Simulation summary

## Cu_3 cluster on α-cristobalite SiO2(101) (2.4 OSiMe3/nm², 2.4 OH/nm²)
r2SCAN+rVV10 results
remark: this method missed its lab check; reactions weren't searched for, so a lower one may exist
energy of a surface-bond-breaking form relative to the ground-state intact form: -0.92 eV

## 5-atom Mo cluster on the bare, p(2×2)-reconstructed Si(100) surface with buckled dimers
r2SCAN+rVV10 results
remark: this method missed its lab check; reactions weren't searched for, so a lower one may exist
energy of a surface-bond-breaking form relative to the ground-state intact form: -1.63 eV

## 5-atom Nb cluster on the bare, p(2×2)-reconstructed Ge(100) surface with buckled dimers
r2SCAN+rVV10 results
remark: this method missed its lab check; reactions weren't searched for, so a lower one may exist
energy of a surface-bond-breaking form relative to the ground-state intact form: -0.52 eV

## 6-atom tantalum nucleus on the surface of monolayer MoSe2
r2SCAN+rVV10 results
remark: this method missed its lab check; reactions weren't searched for, so a lower one may exist
energy of a surface-bond-breaking form relative to the ground-state intact form: -1.91 eV